{"formula": "Y2InScO6", "sg": "R3", "case": "-3% (10-10) biaxial strain", "xc": "DFT (PBEsol)", "remark": "doubtful", "hole effective mass m_h* harmonically averaged over directions [m_e]": 2.314}
{"formula": "NbLiO3", "sg": "C2/m", "case": "uniaxial strain ∥ [100]: +1.6%", "xc": "SCAN", "remark": "doubtful", "hole effective mass m_h* harmonically averaged over directions [m_e]": 1.554}